Simulation summary

- chromium (110)–rock salt-structured calcium oxide (001) interface: r2SCAN+rVV10 interfacial separation 2.59 Å
- nickel monoaluminide (110)–SrO-terminated cubic perovskite-structured strontium titanate (001) interface: r2SCAN+rVV10 interfacial separation 2.51 Å